Computed values

r²SCAN+rVV10 gives the etch step (*O)Si(OH)3 + H3PO4(g) → *OH + Si(OH)3(OPO(OH)2)(g) (H3PO4 breaking the last Si-O back bond; once the site has reacted with 2 H2O) on (101)-oriented α-cristobalite SiO2 with 4.9 single surface silanol groups per square nanometer (1.63 nm² cell) (remark: this method missed its lab check on barriers; a better way to the gas may need less) an effective barrier (largest energy rise from an earlier to a later state along the pathway, including desorption) of 1.94 eV.